DFT results

Q: What does SevenNet-l3i5 (machine-learned potential) give for Co2 Mo1 Si2 V1 (#115)?
A: The second-order elastic constant C$_{44}$ is 46.86 GPa, the Poisson's ratio (Hill) is 0.386, the polycrystalline P-wave velocity is 6.306 km/s, the transverse sound velocity v$_{t}$ of the polycrystalline aggregate is 2.722 km/s and the Debye temperature derived from elastic moduli is 381.6 K.

Task: estimate the PET-OMAD-S (machine-learned potential) result for C2 Mo3 P4 Ti3 (#164).
Answer: second-order elastic constant C$_{44}$ 146.1 GPa, Poisson's ratio (Hill) 0.258, polycrystalline P-wave velocity 7.693 km/s, transverse sound velocity v$_{t}$ of the polycrystalline aggregate 4.394 km/s and Debye temperature derived from elastic moduli 618.9 K

Task: estimate the MACE-MPA-0 (machine-learned potential) result for Ba2 O6 Pb1 Zr1 (#123).
Answer: second-order elastic constant C$_{44}$ 60.08 GPa, Poisson's ratio (Hill) 0.272, polycrystalline P-wave velocity 5.536 km/s, transverse sound velocity v$_{t}$ of the polycrystalline aggregate 3.100 km/s and Debye temperature derived from elastic moduli 408.4 K

Q: What does MACE-MPA-0 (machine-learned potential) give for Ca1 Ni1 O2 (#166)?
A: The second-order elastic constant C$_{44}$ is 87.25 GPa, the Poisson's ratio (Hill) is 0.247, the polycrystalline P-wave velocity is 7.497 km/s, the transverse sound velocity v$_{t}$ of the polycrystalline aggregate is 4.344 km/s and the Debye temperature derived from elastic moduli is 635.3 K.